Calculated properties

RPBE+D3 run on orthorhombic GaAlAs2 (Pmn21) (remark: doubtful: it includes the strain energy of another functional's geometry) finished: energy relative to the Cm order = -0.286 meV/atom
DFT (LDA) run on trigonal Cd2SSe (P3m1) finished: energy relative to the Cm order = 1.460 meV/atom